## CsLiSO<sub>3</sub>·2H<sub>2</sub>O (space group Cm, #8), holes
HSE06 + spin-orbit coupling results
Seebeck coefficient at 300 K (doping 1e+18 per cm³): 734 μV/K
Seebeck coefficient at 300 K (doping 1e+19 per cm³): 536 μV/K
Seebeck coefficient at 300 K (doping 1e+20 per cm³): 340 μV/K
Seebeck coefficient at 300 K (doping 1e+21 per cm³): 152 μV/K